With hybrid DFT (HSE06), we obtain for a Mn substitutional in C (carbon) (Fd3̄m, No. 227) (charge +1, spin 1, about C3v symmetry, nucleus: C with 4 C at 1.54 to 1.55 Å, 2.97 Å from the atom with the most spin, mean of 12 alike) an A<sub>iso</sub>(¹³C) of -1.09 MHz, an anisotropic ¹³C HFC A<sub>aniso</sub> (A∥ = A<sub>iso</sub> + 2A_aniso) of 0.89 MHz, a site spin magnetisation (Voronoi-cell integration) of -0.002 electrons and a p-projected spin magnetization within the atom's PAW sphere of -0.002 electrons. Calculations on Ge replacing Si next to B replacing Si (GeSi–BSi) in 4H-carborundum (No. 186) (4H polytype, charge 0, spin 1/2, on the hexagonal site of Si and the hexagonal site of Si, about C1 symmetry, nucleus: C with 4 Si at 1.88 to 1.89 Å, 2.96 Å from the atom with the most spin) with PBEsol on HSE06 geometries yield an A<sub>iso</sub>(¹³C) of 9.52 MHz, an anisotropic ¹³C HFC A<sub>aniso</sub> (A∥ = A<sub>iso</sub> + 2A_aniso) of 4.98 MHz and a site spin magnetisation (Voronoi-cell integration) of 0.046 electrons.